Calculated properties

1. Sc3FeC3 (space group Cmcm), Os substituting for Fe, 1 in 4: r2SCAN lattice parameter a 8.136 Å, length of lattice vector b 9.678 Å, c-axis length 4.697 Å, doped-site bond distance d_avg, averaged over the 3 nearest neighbours 1.894 Å, relative change in mean atomic volume 1.553 %